Simulation summary

DFT-HSE06 run on β-Ga2O3 (space group C2/m), N on O's site next to Si on Ga's site, in its lowest form at each charge (remark: the pair may not be bound; its two charges lie on unlike sites or axes; not checked against measurements) finished: donor level (+/0) above Ev = 1.92 eV, pressure coefficient of the (+1/0) transition level relative to the valence band maximum = -4 meV/GPa, pressure coefficient of the (+1/0) transition level relative to the conduction band, as depth below the CBM = 50 meV/GPa
G₀W₀@r2SCAN + r2SCAN relaxation energies run on monoclinic ZrO2 (space group P21/c), Sb on Zr's site (remark: the host's gap may be too narrow; not converged with the cell's size; not checked against measurements) finished: transition level (+/-) above Ev = 3.19 eV
DFT-HSE06 run on freestanding 2H-MoS2 monolayer with one Mo vacancy (remark: such values missed their lab check) finished: acceptor level (0/-) above Ev = 1.18 eV, acceptor level (0/-) below Ec = 1.04 eV, (0/-1) charge transition level relative to the vacuum level = -5.19 eV
DD-r2SCAN run on monoclinic HfO2, hafnium self-interstitial (Hf_i), M_tot = 0 μ_B at q = +4, M_tot = 1 μ_B at q = +3 (remark: an unsure charge correction) finished: transition level (4+/3+) above Ev = 3.69 eV, transition level (4+/3+) below Ec = 2.89 eV
DFT-HSE06 run on beta-Si3N4 (space group P6_3/m), germanium–vacancy defect pair (Ge_Si–v_N), 3-coordinate N site, mean N–Si bond length 1.73 Å, spin-only moments 0 μB (charge +3) and 1 μB (charge +2) (remark: one charge is never the lowest (negative U)) finished: triple donor level (3+/2+) above Ev = 0.58 eV, triple donor level (3+/2+) below Ec = 5.19 eV
DD-r2SCAN run on wurtzite AlN, carbon interstitial (C_i), M_tot = 0 μ_B at q = +4, M_tot = 1 μ_B at q = +3 (remark: one charge is never the lowest (negative U); the same atoms are lower as another defect; an unsure charge correction) finished: transition level (4+/3+) above Ev = 1.62 eV, transition level (4+/3+) below Ec = 5.03 eV
r2SCAN with HSE06 band edges + a polaron self-interaction correction run on bixbyite Y2O3, calcium substituting for yttrium (Ca_Y), at the 8a Wyckoff position with 6 O nearest neighbours, average distance 2.28 Å (remark: the host's gap may be too narrow; this method missed its lab check) finished: acceptor level (0/-) above Ev = 1.00 eV, acceptor level (0/-) below Ec = 4.65 eV
DD-r2SCAN run on diamond cubic Si, silicon vacancy (v_Si), ground-state structure at each charge state q (remark: the spin is unsure) finished: acceptor level (0/-) above Ev = 0.74 eV, pressure coefficient of the (0/-1) transition level relative to the valence band maximum = 3 meV/GPa, pressure coefficient of the (0/-1) transition level relative to the conduction band, as depth below the CBM = -20 meV/GPa